Calculated properties

HSE12 predicts that the $\mathrm{Ag_{Pd}}$ defect (next to 2 In and 10 Pd) in Pd$_5$In [R32, No. 155] (sublattice concentration 1/20) (remark: doubtful) has a density of electronic states g(E) within roughly 0.4 eV on either side of the Fermi level of 0.318 states/eV per atom.

In the lab, NiSe (phase not stated) shows a formation enthalpy of -14.7 kcal/mol, or -0.319 eV/atom (precipitated). DFT-r2SCAN predicts that NiSe [P-3m1, No. 164] (remark: doubtful: it includes the strain energy of another functional's geometry) has an E$_{form}$ of -0.28 eV per atom.